DFT results

M'-TbTaO4 by r2SCAN meta-GGA => phonon cutoff frequency 832 cm⁻¹, highest Γ-point LO phonon wavenumber 832 cm⁻¹, average phonon frequency ⟨ω⟩ 361 cm⁻¹, Debye temperature θ_D from the average phonon frequency 693 K, maximum phonon gap width Δω_max 0 cm⁻¹, vibrational energy at 0 K 67.2 meV atom⁻¹
Cu2InAlSe2S2 in P1 by r2SCAN meta-GGA => phonon cutoff frequency 442 cm⁻¹, highest Γ-point LO phonon wavenumber 442 cm⁻¹, average phonon frequency ⟨ω⟩ 190 cm⁻¹, Debye temperature θ_D from the average phonon frequency 364 K, maximum phonon gap width Δω_max 30 cm⁻¹, vibrational energy at 0 K 35.3 meV atom⁻¹
AgIn5Te8 in P-42m by r2SCAN+rVV10 => phonon cutoff frequency 191 cm⁻¹, average phonon frequency ⟨ω⟩ 104 cm⁻¹, Debye temperature θ_D from the average phonon frequency 200 K, maximum phonon gap width Δω_max 8 cm⁻¹, vibrational energy at 0 K 19.4 meV atom⁻¹, isochoric specific heat capacity (298 K) 0.200 J/(g K)
Mg6In2N in Fm-3m by r2SCAN meta-GGA => phonon cutoff frequency 447 cm⁻¹, average phonon frequency ⟨ω⟩ 205 cm⁻¹, Debye temperature θ_D from the average phonon frequency 394 K, maximum phonon gap width Δω_max 85 cm⁻¹, vibrational energy at 0 K 38.2 meV atom⁻¹, isochoric specific heat capacity (298 K) 0.523 J/(g K)